DFT results

compound  space group  case  lab value  functional  remark  result
LaScTiIr2  I-4m2, tetragonal  Zr-for-Sc substitution (Zr_Sc), substituted fraction x = 1/5  -  GGA-PBEsol  doubtful: the average over energy may be far from the value at the Fermi level itself, and can even change the other way  density of states N(E) averaged over approximately E_F ± 0.4 eV 0.894 states/eV per atom
Y4AlS3  Cmmm, orthorhombic  neutral native Y interstitial (Y_i), 32-atom supercell, referenced to the pure elements  -  MACE-MPA-0 (machine-learned potential)  -  defect formation enthalpy ΔH_f 4.41 eV
RuAgSn4  Fmmm, orthorhombic  neutral Ag antisite on the Ru site (Ag_Ru), calculated in a cell of 24 atoms  -  r²SCAN  -  density of states N(E) averaged over approximately E_F ± 0.4 eV 0.316 states/eV per atom
PuOs2Si2  I4/mmm  (100) surface, 8.2 Å film  -  LDA  -  E_vac − E_F 4.65 eV
Ga4SiO8  C2/m  (001) surface, 15.1 Å film  -  HSE  -  ionisation energy 7.71 eV
SrHfB2C2  P-3m1  (11-20) surface, 7.4 Å film  -  r²SCAN  -  nearest-neighbor distance averaged over all atoms 1.976 Å; slab thickness between the outermost nuclei 7.843 Å; closest atom–atom distance 1.605 Å
ordered Sc0.2In0.8N  Cm, monoclinic  -  -  PET-OMAD-S (machine-learned potential)  -  cell volume per atom 15.2 Å³/atom
NiAs-type SnCu  P63/mmc  Si substituting for Sn, 1 in 16  -  r²SCAN+D3(BJ)  -  substitution energy 0.59 eV
beta-Ti3Au  -  Pt-for-Ti substitution (Pt_Ti), substituted fraction x = 1/24  -  GGA-PBEsol  -  density of states N(E) averaged over approximately E_F ± 0.4 eV 1.011 states/eV per atom
V2CrMn  P4/mmm  -  -  r²SCAN  -  unit-cell edge length a 4.067 Å; unit-cell edge length c 2.872 Å
GeCu2O4  Fddd, orthorhombic  W-for-Ge substitution (W_Ge), substituted fraction x = 1/4  -  r²SCAN  -  total magnetization of the cell 0.000 μB; largest local magnetic moment (spin contribution) 0.561 μB
MgZn6S7  R3m, rhombohedral  -  -  optB86b-vdW  -  computed max. energy gap near E_F 2.169 eV; computed highest occupied to lowest unoccupied eigenvalue gap 2.169 eV
Au5Zn2  C2/c, monoclinic  -  -  HSE12  -  density of states N(E) averaged over approximately E_F ± 0.4 eV 0.202 states/eV per atom
BaAg2SnS2Se2  C2  (100) surface, 8.2 Å film  -  vdW-DF-C09  doubtful: it includes the strain energy of another functional's geometry  γ_surf 0.47 J/m^2
Mg2HgZnS4  P3m1  neutral S vacancy (next to 1 Hg and 3 Zn), 32-atom cell  -  HISS  -  computed max. energy gap near E_F 2.394 eV; computed highest occupied to lowest unoccupied eigenvalue gap 2.394 eV
ScHfN  P3m1, trigonal  -  -  vdW-DF-cx  -  density of states N(E) averaged over approximately E_F ± 0.4 eV 0.727 states/eV per atom
BaY2O4  Cmcm, orthorhombic  F-for-O substitution (F_O) (next to 2 Y), substituted fraction x = 1/16  -  r²SCAN  -  substitution energy 0.27 eV
NaBeSb  P63/mmc, hexagonal  Ge-for-Sb substitution (Ge_Sb), substituted fraction x = 1/8  -  HSE  doubtful  total magnetization of the cell 0.000 μB; largest local magnetic moment (spin contribution) 0.000 μB
TaSn2SSe5  Cm, monoclinic  two-dimensional (2D) nanosheet, thickness 1 layer  -  r²SCAN+D3(BJ)  -  formation energy per atom -0.53 eV/atom
FeSi4As3P  P1, triclinic  -  -  SevenNet-l3i5 (machine-learned potential)  -  energy of mixing ΔE_mix (reference states: FeSi4P4 and FeSi4As4, both in space group P1) 1.585 meV/atom
TiRu6Si5  C2/m, monoclinic  neutral Ru vacancy (V_Ru) (next to 6 Ru, 7 Si and 1 Ti), 36-atom supercell, referenced to the pure elements  -  HSE  doubtful: it includes the strain energy of another functional's geometry  defect formation enthalpy ΔH_f 2.82 eV
SrPd4In  F-43m, cubic  Cu-for-Pd substitution (Cu_Pd), substituted fraction x = 1/16  -  r²SCAN+rVV10  -  substitution energy 0.29 eV
In3Al2N2P3  R3m  (11-20) surface, 3.8 Å film  -  optB88-vdW  doubtful: it includes the strain energy of another functional's geometry  γ_surf 0.82 J/m^2
HfTaGaC (11-20)  P-3m1, trigonal  7.9 Å thick film  -  HSE  -  density of states N(E) averaged over approximately E_F ± 0.2 eV 0.366 states/eV per atom
rhombohedral CsPbF3  -  neutral F vacancy (V_F), calculated in a cell of 30 atoms  -  DD-RSH-CAM  -  computed max. energy gap near E_F 2.648 eV; computed highest occupied to lowest unoccupied eigenvalue gap 2.453 eV; total magnetization of the cell 1 μB; largest local magnetic moment (spin contribution) 0.270 μB
Fe5Rh  C2/m, monoclinic  -  -  r²SCAN+rVV10  doubtful: it includes the strain energy of another functional's geometry  formation energy per atom -0.11 eV/atom
HfSc5Rh4In6  Amm2, orthorhombic  -  -  PET-OMat-S (machine-learned potential)  -  Hill-averaged shear modulus G_H 44.01 GPa; Young's modulus (Voigt–Reuss–Hill average) 113.8 GPa; Γ-point frequency of the computational cell's topmost phonon branch 251.2 cm^-1; energy of mixing ΔE_mix (reference states: Hf3Rh2In3 and Sc3Rh2In3, both in space group P-62m) -5.479 meV/atom; Poisson's ratio (Hill) 0.293; isotropic aggregate V_P 4.400 km/s
ordered FeTe1.5Se0.5  Pm, monoclinic  neutral Se vacancy (V_Se), 24-atom supercell, referenced to the pure elements  -  LDA  doubtful: it includes the strain energy of another functional's geometry  defect formation enthalpy ΔH_f 3.62 eV
Te (010)  P212121, orthorhombic  17.0 Å thick film  Te (P3121): ionisation energy 4.9 eV (sum of gap and electron affinity)  WC  -  ionisation energy 4.61 eV
TiAu2  I4/mmm, tetragonal  Ge-for-Ti substitution (Ge_Ti), substituted fraction x = 1/9  -  r²SCAN  -  density of states N(E) averaged over approximately E_F ± 0.4 eV 0.504 states/eV per atom; near-E_F spin polarization 36.68 %; total magnetization of the cell 4.304 μB; largest local magnetic moment (spin contribution) 0.533 μB
TlCO2H  -  (001) film, about 9 Å thick  -  MS0  -  ionisation energy 6.40 eV
ordered In0.5Ga0.5Sb  R3m, rhombohedral  -  -  HISS  -  density of states N(E) averaged over approximately E_F ± 0.4 eV 0.017 states/eV per atom